We ran GGA-PBEsol on orthorhombic Al2Ru (space group Pmmm) and found that its c-axis resistivity–mean free path product is 43.97 10⁻¹⁶ Ω m².